[mBEEF] Ga4Al3N5P2 in Cm: calculated gap between the highest occupied and lowest unoccupied levels = 0.000 eV
[DFT (PBEsol)] Nb6Ni7, (10-11) film, about 8 Å thick: cell parameter a = 4.819 angstrom, unit-cell edge length b = 17.60 angstrom, nearest-neighbor distance averaged over all atoms = 2.491 angstrom, thickness between the outermost atoms = 7.491 angstrom
[DFT (PBEsol)] Zn3Cd2MgSe6 in P3m1, neutral Mg_{Cd} center (site 1 of 2), supercell size: 36 atoms, reference: pure elements: formation enthalpy = -1.4 eV
[TASK] SnHfTe4 in Cmc21, neutral Xe_{i} center, 36 atoms per supercell: calculated widest DOS gap near the Fermi level EF = 0.774 eV, calculated gap between the highest occupied and lowest unoccupied levels = 0.774 eV
[rMS-RPBEl] AuNi2Zr2 in P4/mbm, W_{Zr} center, sublattice concentration 1/12: D(E) averaged from about 0.4 eV below to about 0.4 eV above EF = 0.686 states/eV per atom
[DFT (LDA)] (110) RhVSb surface in F-43m, 8.5 Å thick (remark: doubtful: it includes the strain energy of another functional's geometry): surface energy per unit area = 1.6 J m⁻²
[DFT (PBEsol)] Ir8Cu in I4/mmm, (100) surface, 4.0 Å film: work function Φ = 5.0 eV
[HSE12s] MoTaSiC3 in P3m1, Ge_{C} center (next to 3 Mo and 1 Ta), sublattice concentration 1/12 (remark: doubtful: the average over energy may be far from the value at the Fermi level itself, and can even change the other way): D(E) averaged from about 0.4 eV below to about 0.4 eV above EF = 0.242 states/eV per atom